Simulation summary

| crystal | symmetry | theory | result | observed |
|---|---|---|---|---|
| tetragonal Ir2AlO6 | P42/mnm | r2SCAN meta-GGA | formation energy per atom -1.58 eV per atom | - |
| orthorhombic CaSO4 | Cmcm | r2SCAN meta-GGA | theoretical density 2.73 g/cc; energy relative to competing phases 40 meV per atom; cohesive energy per atom 5.06 eV per atom | density = 2.96 g/cm³ (anhydrous), cohesive energy = 2887.8 kJ/mol (298.15 K, enthalpy of atomisation at 298 K) |